DFT results

α-quartz SiO2(0001) with 9.7 F per nm², etch step (*O)SiF3 + HF(g) + H2O(g) → *OH + H2O(g) + SiF4(g) (HF breaking the last Si-O back bond, with H2O as the proton's relay; once the site has reacted with 1 HF), 1.44 nm² cell by RPBE//r2SCAN+rVV10 (remark: r2SCAN+rVV10 missed its lab check on barriers; a higher saddle may lie on the way; the saddle covers only a later part of the step) => reaction barrier measured from the adsorbed initial state 1.69 eV, barrier height relative to the separated reactants 1.42 eV, overall activation energy (maximum energy rise from any state to any later state, desorption included) 1.69 eV
chlorine-passivated silicon (001) 2×1 surface having SB steps with rebonded edge atoms, reaction SiH4(g) + Cl* → H* + SiH3Cl(g) (exchange with a surface group; the two bonds swap partners) at a surface Si atom that is rebonded to a step, 4.73 nm² supercell by rev-vdW-DF2//r2SCAN+rVV10 (remark: not checked against measurements) => activation energy with respect to the adsorbed reactant 1.55 eV, transition state energy with respect to the isolated reactants 1.31 eV, backward barrier from the adsorbed products 1.33 eV, overall activation energy, largest rise from any state to a later one, with desorption included 1.55 eV
β-Si3N4(0001) with Cl and NH coverages of 6.0 and 6.0 nm⁻², etch step (*N)2(*NH)SiCl + H2O(g) → (*N)2(*NH)Si(OH) + HCl(g) (H2O replacing Cl), cell area 1.50 nm² by r2SCAN+rVV10 (remark: this method missed its lab check on barriers) => reaction barrier measured from the adsorbed initial state 1.30 eV, barrier height relative to the separated reactants 1.13 eV, backward barrier from the surface-bound products 1.67 eV, overall activation energy (maximum energy rise from any state to any later state, desorption included) 1.30 eV
H-terminated Si(001)-(2×1) with one monolayer of Ge on top, bare only at the reaction site, reaction PHC(CH3)3* → PH2* + CH2C(CH3)2(g) (β-hydride elimination; the group's β H atom goes to the P atom that bore the alkyl) at the two atoms of one dimer (Ge-PHC(CH3)3 and Ge-H), 2.36 nm² supercell by ωB97M-V//r2SCAN+rVV10 (remark: not checked against measurements; a lower path may exist) => forward reaction barrier, Ea,fwd 3.23 eV, backward barrier from the adsorbed products 2.26 eV